Computed values

r²SCAN run on Rb4NaYO4 (#18) finished: mass per unit volume = 3.91 g/cm³, cohesive energy = 3.80 eV per atom
r2SCAN+rVV10 run on Cu2Al2SeS3 (#5) finished: mass per unit volume = 3.91 g/cm³, ΔE vs. competing phases = 5 meV per atom, cohesive energy = 4.36 eV per atom
PBE run on NaTlTe2 (I-42d) finished: mass per unit volume = 4.82 g/cm³, ΔE vs. competing phases = 79 meV per atom, cohesive energy = 2.38 eV per atom
PBE run on TaOs2B (#62) finished: mass per unit volume = 18.24 g/cm³, ΔE vs. competing phases = 97 meV per atom, cohesive energy = 8.12 eV per atom, total density of states (TDOS) at EF = 0.59 per eV per atom